According to B3LYP-D4/C-PCM, the first intermediate in the aqueous cleavage of the Sn-O bond of Sn(OH)3-OSi(OH)3 (a cluster model of a silicate of Sn) by H3PO4 (3 further explicit waters, etchant at 1 mol/L, a path on which the metal first binds the new group; at this point: with the bond whole and a new group other than water on the metal) has an internuclear distance of the scissile Sn–O bond to the leaving group of 2.016 Å.
At the B3LYP-D4/C-PCM level, the first intermediate in the aqueous cleavage of the Sn-O bond of Sn(OH)3-OSn(OH)3 (a cluster model of SnO2) by NH2OH (by its O) (3 further explicit waters, etchant at 1 mol/L, a path on which the metal first binds the new group; at this point: with the bond whole and a new group other than water on the metal) shows an internuclear distance of the scissile Sn–O bond to the leaving group of 2.136 Å.